Calculated properties

| Crystal | System | Method | Remark | log10(kf/s⁻¹) at 300 °C starting from the adsorbed pre-reaction complex | log10(kf/s⁻¹) at 400 °C starting from the adsorbed pre-reaction complex |
|---|---|---|---|---|---|
| Si(111):H (one H per top-layer Si) | reaction Si-H* + BCl3 → Si-BCl2* + HCl (ligand exchange on a hydrogen-ended surface), simulation cell of area 1.15 nm² | transition-state theory on r2SCAN+rVV10 | not checked against measurements | -1.0 | 0.9 |